Calculated properties

GaN, boron substituting for gallium neighboring hydrogen at an interstitial site, charge +1, Cs symmetry / PBEsol at r2SCAN's lattice / d(H–N) at the defect: 1.027 Å / d(H···N) from the defect H to the closest acceptor it faces: 2.367 Å / average distance between the defect B atom and 3 neighboring N atoms: 1.526 Å